Calculated properties

crystal & symmetry & system & theory & remark & result \\
\hline
Fe3GeSn & No. 166 & - & r2SCAN meta-GGA & doubtful; without LO-TO splitting & highest Γ-point phonon frequency 282 cm-1 \\
Al4GaN2P3(100) surface & No. 119 & slab thickness = 7.2 Å & r2SCAN meta-GGA & - & EA 3.97 eV \\
AuGa3Rh(110) surface & No. 12 & slab thickness = 13.1 Å & DFT (PBEsol) & doubtful: the cells may differ in a second way, such as a distortion that only some of them made, so their differences needn't come from the stated change & surface energy per unit area 0.86 J m-2 \\
Ag2Au5Pd2(001) surface & No. 12 & slab thickness = 8.1 Å & EAM (force field) & - & surface energy per unit area 1.24 J m-2 \\
BO3Sb & - & Ti_Sb center in a sheet, 1 in every 6 substituted & HISS & doubtful & E_vac − E_VBM 6.24 eV \\
CoMoRuTi3 & No. 99 & - & HSE06 hybrid DFT & - & density of states N(E) averaged over approximately EF ± 0.4 eV 0.545 states/eV per atom \\
CrHfN4VZr & No. 25 & - & r2SCAN meta-GGA & - & density of states N(E) averaged over approximately EF ± 0.4 eV 0.283 states/eV per atom; spin polarisation of the electronic states near the Fermi level 13.49 %; isotropic shear modulus μ (Hill approximation) 162.5 GPa; Young's modulus E in the Hill approximation 396.4 GPa; largest local magnetic moment (spin contribution) 2.550 μ_B; Poisson's ratio νH in the Hill approximation 0.220 \\
GaMg14Sn & No. 38 & neutral H_i center, relative to the pure elements, supercell of 32 atoms & DFT-LDA & doubtful: it includes the strain energy of another functional's geometry & formation energy E_f 0.52 eV \\
Ag6SbSn & No. 123 & Mg_Sn center, 1 in every 4 substituted & BEEF-vdW & doubtful & density of states N(E) averaged over approximately EF ± 0.4 eV 0.303 states/eV per atom \\
Ag2CdI4 & I-42m & - & HSE06 hybrid DFT & - & theoretical largest eigenvalue gap in the neighborhood of the Fermi level 2.916 eV; theoretical gap between the highest occupied and lowest unoccupied levels 2.916 eV \\
AlPd & No. 198 & Cu_Pd center, 1 in every 16 substituted & DFT (PBEsol) & - & density of states N(E) averaged over approximately EF ± 0.4 eV 0.219 states/eV per atom \\
Ge3La2O2Sc4(101) surface & No. 139 & slab thickness = 12.6 Å & optPBE-vdW & - & work function 2.94 eV \\